Relaxed structures from a DFT study of BH3 adsorbed on Rh(111) precovered with 1.3 hfac per nm²

They can include metastable forms and reference structures, such as a clean host or a free molecule. Learned potentials proposed many of the starting structures, and made any amorphous part.

A slab (BC10F12H5O4Rh100), relaxed in rev-vdW-DF2 with the first 50 atoms held:
132
Lattice="13.4753 0 0 -6.7377 11.67 0 0 0 25" pbc="T T F"
Rh 0 1.556 6
Rh 2.695 1.556 6
Rh 5.39 1.556 6
Rh 8.085 1.556 6
Rh 10.78 1.556 6
Rh -1.347 3.89 6
Rh 1.348 3.89 6
Rh 4.043 3.89 6
Rh 6.738 3.89 6
Rh 9.433 3.89 6
Rh -2.695 6.224 6
Rh 0 6.224 6
Rh 2.695 6.224 6
Rh 5.39 6.224 6
Rh 8.085 6.224 6
Rh -4.043 8.558 6
Rh -1.347 8.558 6
Rh 1.348 8.558 6
Rh 4.043 8.558 6
Rh 6.738 8.558 6
Rh -5.39 10.892 6
Rh -2.695 10.892 6
Rh 0 10.892 6
Rh 2.695 10.892 6
Rh 5.39 10.892 6
Rh 1.348 0.778 8.2
Rh 4.043 0.778 8.2
Rh 6.738 0.778 8.2
Rh 9.433 0.778 8.2
Rh 12.128 0.778 8.2
Rh 0 3.112 8.2
Rh 2.695 3.112 8.2
Rh 5.39 3.112 8.2
Rh 8.085 3.112 8.2
Rh 10.78 3.112 8.2
Rh -1.347 5.446 8.2
Rh 1.348 5.446 8.2
Rh 4.043 5.446 8.2
Rh 6.738 5.446 8.2
Rh 9.433 5.446 8.2
Rh -2.695 7.78 8.2
Rh 0 7.78 8.2
Rh 2.695 7.78 8.2
Rh 5.39 7.78 8.2
Rh 8.085 7.78 8.2
Rh -4.043 10.114 8.2
Rh -1.347 10.114 8.2
Rh 1.348 10.114 8.2
Rh 4.043 10.114 8.2
Rh 6.738 10.114 8.2
Rh 4.044 7.006 10.336
Rh -0.002 9.329 10.348
Rh -1.355 11.663 10.344
Rh 0.01 -0.001 10.376
Rh 10.781 0 10.354
Rh -1.322 2.317 10.391
Rh 1.348 2.323 10.361
Rh 4.036 2.33 10.351
Rh 6.733 2.338 10.35
Rh 9.44 2.334 10.352
Rh -2.687 4.676 10.383
Rh 0.018 4.652 10.389
Rh 2.697 4.672 10.356
Rh 5.357 4.664 10.41
Rh 8.082 4.673 10.352
Rh -4.043 7.005 10.369
Rh -1.363 6.987 10.368
Rh 1.35 7.003 10.363
Rh 6.732 7.005 10.368
Rh -5.37 9.33 10.419
Rh -2.699 9.328 10.36
Rh 2.701 9.335 10.367
Rh 5.398 9.339 10.372
Rh -4.049 11.643 10.396
Rh 1.319 11.655 10.395
Rh 2.72 1.555 12.547
Rh 5.421 1.601 12.504
Rh 8.096 1.578 12.524
Rh 10.768 1.569 12.527
Rh -1.345 3.885 12.521
Rh 6.743 3.886 12.522
Rh 9.425 3.873 12.519
Rh -0.007 6.241 12.518
Rh 8.072 6.208 12.515
Rh -1.31 8.543 12.543
Rh 1.344 8.586 12.504
Rh 6.749 8.567 12.519
Rh 2.674 10.918 12.522
Rh 5.362 10.91 12.52
Rh -2.675 10.96 12.536
Rh 4.016 3.883 12.587
Rh 1.344 3.964 12.555
Rh -2.689 6.211 12.583
Rh 5.423 6.218 12.602
Rh 2.66 6.265 12.582
Rh 4.046 8.624 12.603
Rh -5.384 10.899 12.572
Rh -0.023 10.911 12.6
Rh -4.02 8.547 12.744
Rh 0.007 1.574 12.767
B 4.047 7.03 13.993
O 2.595 3.617 14.247
O -1.441 10.613 14.246
H 2.97 6.419 14.395
H 5.134 6.397 14.38
H 4.057 8.291 14.382
C 2.394 2.253 14.475
C -1.649 9.25 14.464
O -2.992 6.506 14.567
O -5.694 11.186 14.562
C 0.938 1.961 14.681
C -3.106 8.954 14.662
C 0.378 0.642 14.763
C -3.66 7.632 14.754
H -3.681 9.76 15.135
H 0.381 2.762 15.182
F 4.636 2.079 15.325
F 7.9 6.317 15.33
F 5.167 11.036 15.328
F 0.576 9.193 15.366
C 3.334 1.802 15.606
F 7.73 8.477 15.639
C -0.698 8.762 15.573
C 12.644 0.449 15.69
F 11.818 1.52 15.72
F -0.657 7.421 15.687
C 8.594 7.439 15.667
F 3.244 0.487 15.877
F 3.027 2.473 16.747
F -1.094 9.263 16.77
F 9.008 7.283 16.944
F 13.077 0.23 16.951

A slab (BC10F12H5O4Rh100), relaxed in rev-vdW-DF2 with the first 50 atoms held:
132
Lattice="13.4753 0 0 -6.7377 11.67 0 0 0 25" pbc="T T F"
Rh 0 1.556 6
Rh 2.695 1.556 6
Rh 5.39 1.556 6
Rh 8.085 1.556 6
Rh 10.78 1.556 6
Rh -1.347 3.89 6
Rh 1.348 3.89 6
Rh 4.043 3.89 6
Rh 6.738 3.89 6
Rh 9.433 3.89 6
Rh -2.695 6.224 6
Rh 0 6.224 6
Rh 2.695 6.224 6
Rh 5.39 6.224 6
Rh 8.085 6.224 6
Rh -4.043 8.558 6
Rh -1.347 8.558 6
Rh 1.348 8.558 6
Rh 4.043 8.558 6
Rh 6.738 8.558 6
Rh -5.39 10.892 6
Rh -2.695 10.892 6
Rh 0 10.892 6
Rh 2.695 10.892 6
Rh 5.39 10.892 6
Rh 1.348 0.778 8.2
Rh 4.043 0.778 8.2
Rh 6.738 0.778 8.2
Rh 9.433 0.778 8.2
Rh 12.128 0.778 8.2
Rh 0 3.112 8.2
Rh 2.695 3.112 8.2
Rh 5.39 3.112 8.2
Rh 8.085 3.112 8.2
Rh 10.78 3.112 8.2
Rh -1.347 5.446 8.2
Rh 1.348 5.446 8.2
Rh 4.043 5.446 8.2
Rh 6.738 5.446 8.2
Rh 9.433 5.446 8.2
Rh -2.695 7.78 8.2
Rh 0 7.78 8.2
Rh 2.695 7.78 8.2
Rh 5.39 7.78 8.2
Rh 8.085 7.78 8.2
Rh -4.043 10.114 8.2
Rh -1.347 10.114 8.2
Rh 1.348 10.114 8.2
Rh 4.043 10.114 8.2
Rh 6.738 10.114 8.2
Rh 1.341 2.331 10.346
Rh -1.347 7.002 10.346
Rh 4.041 7 10.34
Rh 0.001 9.34 10.348
Rh 8.084 0.006 10.353
Rh 10.784 0.017 10.386
Rh 4.024 2.327 10.382
Rh 6.734 2.334 10.354
Rh 9.442 2.34 10.372
Rh 12.136 2.308 10.409
Rh -0.002 4.661 10.351
Rh 2.693 4.678 10.37
Rh 5.396 4.676 10.367
Rh 8.113 4.654 10.392
Rh 10.782 4.66 10.359
Rh -4.027 6.998 10.409
Rh 1.329 6.989 10.41
Rh 6.744 6.994 10.374
Rh -5.372 9.318 10.365
Rh -2.698 9.342 10.368
Rh 2.703 9.331 10.361
Rh 5.391 9.332 10.367
Rh -4.041 11.661 10.355
Rh -1.375 11.66 10.389
Rh 6.737 11.661 10.353
Rh 2.697 1.63 12.54
Rh 5.387 1.572 12.522
Rh 8.059 1.553 12.514
Rh -1.315 3.884 12.547
Rh 1.36 3.923 12.511
Rh 4.063 3.887 12.516
Rh 6.736 3.887 12.528
Rh 8.085 6.218 12.525
Rh -2.689 6.292 12.536
Rh -1.317 8.608 12.497
Rh 1.333 8.598 12.512
Rh 6.747 8.573 12.517
Rh -5.424 10.875 12.543
Rh 0.01 10.914 12.517
Rh 2.675 10.898 12.523
Rh 5.38 10.887 12.52
Rh 0.036 1.563 12.585
Rh 10.791 1.553 12.587
Rh -0.033 6.243 12.594
Rh 2.652 6.22 12.607
Rh 5.424 6.208 12.61
Rh -4.058 8.57 12.583
Rh 4.041 8.608 12.604
Rh -2.71 10.915 12.749
Rh 9.446 3.899 12.755
B 4.04 7.014 13.995
O 1.453 1.282 14.244
O -1.451 5.957 14.24
H 2.96 6.387 14.397
H 5.136 6.388 14.384
H 4.044 8.268 14.391
C -1.65 4.594 14.469
C -5.088 11.587 14.46
O 10.461 1.85 14.569
O -3.699 8.846 14.565
C 10.37 4.3 14.673
C -3.632 11.296 14.673
C 9.806 2.982 14.763
C -3.057 9.985 14.762
H 3.656 0.434 15.169
H 9.812 5.107 15.165
F 7.843 1.723 15.324
F 0.591 4.442 15.326
F -1.067 8.759 15.291
F 6.153 11.498 15.332
C -0.709 4.129 15.594
C -6.045 11.099 15.562
C 8.585 2.805 15.68
F 7.763 3.882 15.687
C -1.826 9.82 15.669
F 7.422 9.757 15.693
F -1.028 10.914 15.687
F -0.774 2.809 15.822
F -1.032 4.765 16.75
F -5.674 11.623 16.758
F 9.001 2.602 16.949
F -2.231 9.589 16.937

A slab (BC10F12H5O4Rh100), relaxed in rev-vdW-DF2 with the first 50 atoms held:
132
Lattice="13.4753 0 0 -6.7377 11.67 0 0 0 25" pbc="T T F"
Rh 0 1.556 6
Rh 2.695 1.556 6
Rh 5.39 1.556 6
Rh 8.085 1.556 6
Rh 10.78 1.556 6
Rh -1.347 3.89 6
Rh 1.348 3.89 6
Rh 4.043 3.89 6
Rh 6.738 3.89 6
Rh 9.433 3.89 6
Rh -2.695 6.224 6
Rh 0 6.224 6
Rh 2.695 6.224 6
Rh 5.39 6.224 6
Rh 8.085 6.224 6
Rh -4.043 8.558 6
Rh -1.347 8.558 6
Rh 1.348 8.558 6
Rh 4.043 8.558 6
Rh 6.738 8.558 6
Rh -5.39 10.892 6
Rh -2.695 10.892 6
Rh 0 10.892 6
Rh 2.695 10.892 6
Rh 5.39 10.892 6
Rh 1.348 0.778 8.2
Rh 4.043 0.778 8.2
Rh 6.738 0.778 8.2
Rh 9.433 0.778 8.2
Rh 12.128 0.778 8.2
Rh 0 3.112 8.2
Rh 2.695 3.112 8.2
Rh 5.39 3.112 8.2
Rh 8.085 3.112 8.2
Rh 10.78 3.112 8.2
Rh -1.347 5.446 8.2
Rh 1.348 5.446 8.2
Rh 4.043 5.446 8.2
Rh 6.738 5.446 8.2
Rh 9.433 5.446 8.2
Rh -2.695 7.78 8.2
Rh 0 7.78 8.2
Rh 2.695 7.78 8.2
Rh 5.39 7.78 8.2
Rh 8.085 7.78 8.2
Rh -4.043 10.114 8.2
Rh -1.347 10.114 8.2
Rh 1.348 10.114 8.2
Rh 4.043 10.114 8.2
Rh 6.738 10.114 8.2
Rh 4.035 2.334 10.347
Rh 6.738 2.339 10.343
Rh 2.69 4.665 10.35
Rh 1.342 6.998 10.346
Rh 5.394 9.336 10.339
Rh -1.349 11.665 10.342
Rh 0.007 0.001 10.398
Rh -1.346 2.337 10.37
Rh 1.328 2.32 10.367
Rh 9.44 2.338 10.351
Rh -2.669 4.665 10.421
Rh -0.002 4.661 10.361
Rh 5.386 4.681 10.35
Rh 8.099 4.681 10.358
Rh -4.034 7.005 10.381
Rh -1.354 6.976 10.395
Rh 4.016 6.997 10.407
Rh 6.736 7.014 10.371
Rh -5.374 9.319 10.412
Rh -2.698 9.322 10.364
Rh -0.005 9.328 10.352
Rh 2.7 9.334 10.364
Rh -4.033 11.649 10.386
Rh 1.321 11.656 10.39
Rh 4.049 11.667 10.366
Rh 2.705 1.582 12.515
Rh 5.398 1.616 12.506
Rh 8.073 1.583 12.516
Rh 10.737 1.561 12.516
Rh 1.388 3.873 12.547
Rh 4.063 3.893 12.512
Rh 6.743 3.901 12.518
Rh 9.412 3.885 12.526
Rh 5.375 6.195 12.516
Rh 8.057 6.207 12.526
Rh 0.015 6.289 12.533
Rh -1.318 8.566 12.544
Rh 1.359 8.607 12.507
Rh -5.353 10.905 12.523
Rh 2.656 10.92 12.512
Rh 0.012 1.558 12.585
Rh -2.684 6.229 12.565
Rh 2.667 6.224 12.603
Rh 3.999 8.549 12.6
Rh 6.761 8.545 12.603
Rh -0.028 10.928 12.593
Rh 5.378 10.939 12.59
Rh -2.691 10.979 12.555
Rh -1.329 3.881 12.745
Rh -4.018 8.569 12.801
B 5.361 9.359 13.981
O 1.247 5.949 14.247
O -1.435 10.648 14.239
H 4.268 8.726 14.373
H 6.432 8.71 14.364
H 5.376 10.601 14.39
C 1.04 4.586 14.467
C -1.61 9.278 14.469
O -0.281 1.847 14.571
O -2.905 6.515 14.561
C -0.417 4.29 14.665
C -3.055 8.957 14.702
C -0.961 2.965 14.76
C -3.578 7.626 14.805
H -0.995 5.095 15.136
H -3.617 9.744 15.219
F 10.588 1.649 15.301
F 0.649 9.114 15.289
F 3.251 4.569 15.398
F 7.894 6.419 15.363
C 1.987 4.105 15.583
C -0.651 8.845 15.592
F 2.057 2.763 15.682
C 11.291 2.758 15.668
F 10.438 3.802 15.668
C 8.757 7.375 15.803
F -0.74 7.534 15.883
F 8.037 8.485 16.085
F -0.939 9.533 16.726
F 1.561 4.581 16.781
F 11.706 2.56 16.938
F 9.285 6.928 16.963
